Measurements on CaCuO2 (P4/mmm) at ambient pressure find a band gap of 1.5 eV. When orthorhombic CaCuO2 (No. 65) (under 8 GPa) is calculated with HSE12 (remark: doubtful), the calculated electronic band gap is 0.2 eV.
When orthorhombic C4NbScZr2 (No. 74) is calculated with DFT (PBEsol), the mean atomic volume is 12 A^3/atom.